Calculated properties

Calculations on LaTaO4 in C2/c with B1WC yield a calculated Eg^dir of 5.682 eV.

Calculations on LiHfPtAl in F-43m with B1WC yield a calculated Eg^dir of 2.797 eV.

With r²SCAN+rVV10+SOC, we obtain for Ti2ZrNi4Sb4 in I-42m (strained +4.5% in shear between [100] and [001]) a calculated Eg^dir of 1.038 eV.

Calculations on Na2HfO3 in C2/c with HSE06 yield a calculated Eg^dir of 5.137 eV.

With HSE06, we obtain for ordered Ga0.6Al0.4P0.6Sb0.4 in Imm2 a calculated Eg^dir of 1.047 eV.

With HSE06, we obtain for ordered Li0.2K0.4Rb0.4F in C2/m a calculated Eg^dir of 7.761 eV.

With mBEEF, we obtain for TiO2-II in Pbcn (+2.4% [010] uniaxial strain) a calculated Eg^dir of 3.066 eV. Experiment gives unstrained TiO2 (anatase, I41/amd) a smallest direct gap of 3.5 eV.

Calculations on Al2Ga2SbAs3 in Pmm2 with LDA yield a calculated Eg^dir of 0.607 eV.